Computed values

LiPtSn (No. 194) | DFT-r2SCAN | relative total energy ΔE of the half-Heusler structure: 81 meV atom⁻¹
AsNaSr (No. 129) | DFT-r2SCAN | relative total energy ΔE of the half-Heusler structure: 0.0 meV atom⁻¹
RhPdAs (P4/nmm) | DFT-r2SCAN | relative total energy ΔE of the half-Heusler structure: 84 meV atom⁻¹